Simulation summary

crystal & symmetry & case & method & remark & result \\
\hline
LaNiP & P63/mmc & Se substituting for P, 1 in 12 & rVV10 & - & density of states within about 0.4 eV of the Fermi level 0.598 states/eV per atom \\
Ti4Ir2Ru & P-1 & - & PET-OMat-S (machine-learned potential) & - & shear modulus (Hill average) 82.22 GPa; Young's modulus (Hill average) 216.2 GPa; highest zone-centre vibration of the computed cell 290.8 cm⁻¹; energy of mixing from Ti4Ir3 and Ti4Ru3 in the R-3 structure -27.28 meV/atom; Poisson's ratio (Hill average) 0.315; longitudinal speed of sound in a polycrystal 5.336 km/s \\
orthorhombic SrAg₂GaSn & Imm2 & neutral native gallium interstitial (Gaᵢ), calculated in a cell of 25 atoms & MVS & - & density of states within about 0.4 eV of the Fermi level 0.321 states/eV per atom \\
monoclinic GdCuS₂ & P2₁/c & - & hybrid DFT (HSE06) & - & calculated band gap 2.0 eV \\
trigonal Ti₂Ni₃Si₄ & P3̄m1 & (112̄0) facet, 3.8 Å thin film & DFT (PBEsol) & - & density of states within about 0.2 eV of the Fermi level 0.818 states/eV per atom \\
orthorhombic ordered Cd₀.₆Hg₀.₄Te & Imm2 & - & hybrid DFT (HSE06) & - & calculated band gap 0.8 eV \\
tetragonal Y₂Pd₉Te & P4/mmm & bismuth dopant on an yttrium site (BiY), 1/4 substitution & DFT (PBEsol) & - & density of states within about 0.4 eV of the Fermi level 0.503 states/eV per atom \\
orthorhombic Ca₂Ga₂O₅ & Ima2 & cadmium dopant on a gallium site (CdGa) (4-fold site), Cd doping level: 12.5% & PBE0-1/3 & doubtful: the run may have ended in a false, metastable or unconverged electronic or spin state & calculated widest gap near the Fermi level 3.935 eV; calculated gap between filled and empty levels 0.000 eV \\
monoclinic ordered Rb₀.₅K₁.₅AuP & Pm & cesium dopant on a potassium site (CsK) (site 2 of 3), 1/12 substitution & DFT (r2SCAN) & - & substitution energy 0.1 eV \\
tetragonal MgZrAg & P4/nmm & - & hybrid DFT (HSE06) & - & density of states within about 0.2 eV of the Fermi level 0.266 states/eV per atom \\
ScZrSi & P4/nmm & neutral Sc vacancy, 24-atom cell & DFT (PBEsol) & - & density of states within about 0.4 eV of the Fermi level 0.831 states/eV per atom \\
monoclinic Pb₆S₂SeTe₃ & C2/m & (010) facet, 13.2 Å thin film & hybrid DFT (HSE06) & - & calculated band gap 1.5 eV \\